Calculated properties

With PBEsol on HSE06 geometries, we obtain for Cu on Si's site in diamond cubic Si (Fd-3m) (charge -2, spin 1/2, about Cs symmetry, nucleus: Si with 4 Si at 2.36 to 2.37 Å, 2.37 Å from the atom with the most spin, mean of 2 alike) (remark: the isotropic part lacks core polarization) a ²⁹Si Fermi contact term of -11.7 MHz and an anisotropic ²⁹Si hyperfine constant b (A∥ = a + 2b) of -2.45 MHz.